First-principles data

Calculations on the shifted antiphase boundary on (110) in InP in F-43m (after sliding sideways from the ideal structure, repeated every 30 Å) with r2SCAN (remark: not checked against measurements; a shift away from the gap comes only from the repetition) yield a computed bandgap narrowing of 0.113 eV, a valence band maximum relative to that of the perfect crystal of 0.147 eV and a CBM shift relative to the perfect crystal of 0.034 eV.
With r2SCAN, we obtain for the intrinsic stacking fault on (111) in GaSb in F-43m (repeated every 50 Å) (remark: not checked against measurements; a shift away from the gap comes only from the repetition) a computed bandgap narrowing of 0.013 eV, a valence band maximum relative to that of the perfect crystal of 0.024 eV and a CBM shift relative to the perfect crystal of 0.012 eV.